Calculated properties

Task: estimate the rev-vdW-DF2 result for splitting of BHOC(CH₃)(CHC(CH₃)(O))* on Rh(111) into co-product adsorbates acetylacetonate (acac*) and BH* (acac: acetylacetonate) (remark: not checked against measurements).
Answer: reaction energy for separately adsorbed reactants and products 0.63 eV

Task: estimate the rev-vdW-DF2 result for the reaction Ir(EtCp)(cod)* → Ir(EtCp)* + cod* on Ir(211) (cod: 1,5-cyclooctadiene) (remark: this method puts whole depositions too far uphill).
Answer: reaction energy for separately adsorbed reactants and products -1.56 eV

Task: estimate the RPBE//rev-vdW-DF2 result for C₂H₅(ads) → CH₃(ads) + CH₂(ads) on Al-terminated theta-CuAl₂(001) (remark: not checked against measurements).
Answer: reaction energy for separately adsorbed reactants and products -0.37 eV

Q: What does rev-vdW-DF2//r2SCAN+rVV10 give for the reaction EtSH → C2H5S* + H* (by C-H scission; EtSH = ethanethiol) on bare W(110) (1.13 nm² cell) (remark: not checked against measurements)?
A: The energy change of reaction from isolated reactants to adsorbed products is -2.02 eV.

Q: What does r2SCAN+rVV10//rev-vdW-DF2 give for the reaction AlCpI2* → AlCpI* + I* on Al/Co-terminated CoAl(110) (remark: this method puts whole depositions too far uphill; a bond is so stretched that an adsorbate may be little more than its pieces; close to its periodic image, so may depend on the cell's size; the slab's lower magnetic state isn't used)?
A: The reaction energy for separately adsorbed reactants and products is 0.00 eV.

Task: estimate the RPBE//r2SCAN+rVV10 result for the reaction H(g) + H* → H2(g) (abstraction by a radical) at a surface Si atom that is rebonded to a step on H-covered Si(001)-2×1 with rebonded SB steps (4.73 nm² cell) (remark: not checked against measurements).
Answer: reaction energy with both reactants and products at infinite separation -1.22 eV, reaction energy to the adsorbed product state, referenced to the separated reactants, before desorption -1.22 eV and energy needed to release the adsorbed product into the gas phase 0.00 eV

Task: estimate the r2SCAN+rVV10//rev-vdW-DF2 result for the surface reaction MoOCl₄(ads) + SiH₃(ads) → MoOCl₃(ads) + SiH₃Cl(ads) on Si-terminated Mo₅Si₃(110) (remark: this method puts whole depositions too far uphill; a bond is so stretched that an adsorbate may be little more than its pieces).
Answer: reaction energy for separately adsorbed reactants and products -0.37 eV

Q: What does r2SCAN+rVV10 give for the reaction O-H* + Hf(NMe2)4 → O-Hf(NMe2)3* + HNMe2 (Hf(NMe2)4 = tetrakis(dimethylamido)hafnium) at a full inhibitor layer of (3-aminopropyl)triethoxysilane (bound by APTES + H* → SiC7H18NO2* + C2H6O; 1.4 per nm²), less one molecule per cell, on amorphous SiO₂ surface bearing 4.1 OH groups per nm² (A = 1.45 nm² per cell) (remark: not checked against measurements; one patch of a glass that a learned potential made; the slab has a lower form)?
A: The energy change of reaction from isolated reactants to adsorbed products is -2.23 eV and the reaction energy to the fully separated products, referenced to the separated reactants is -1.78 eV.